Calculations on TiAl (P4/mmm) with r2SCAN yield a bulk density of states at the Fermi level of 0.778 states/(eV atom).
Calculations on RhAl (Pm-3m) with r2SCAN yield a bulk density of states at the Fermi level of 0.217 states/(eV atom).